DFT results

Within DFT-PBEsol, the thallium lanthanum indium chloride TlLaIn$_{2}$Cl$_{6}$ (space group R3, no. 146) is found to have an average volume per atom of 33.6 Å^3/atom. Neutral Ta on the Mo site (next to 5 Ge and 4 Si) in Ge$_{6}$Mo$_{3}$Si$_{2}$Ta (space group Pm, no. 6) (24-site supercell) was studied in DFT-PBEsol, where its DOS within ~0.4 eV of E$_{F}$ equals 0.290 states/eV per atom. A (10$\bar{1}$0) slab of gold bismuth antimonide AuBi$_{2}$Sb (space group R$\bar{3}$m, no. 166) (thickness t = 7.4 Å) was studied in DFT (LDA), where its DOS within ~0.2 eV of E$_{F}$ equals 0.296 states/eV per atom. P substituting for Si in ordered Ge$_{0.875}$Si$_{0.125}$ (space group P2$_{1}$/m, no. 11) (1 out of 6) was studied in hybrid DFT (HSE06), where its theoretical largest spacing between adjacent energy levels near the Fermi level equals 0.341 eV and its theoretical E$_{LUMO}$ − E$_{HOMO}$ equals 0.000 eV.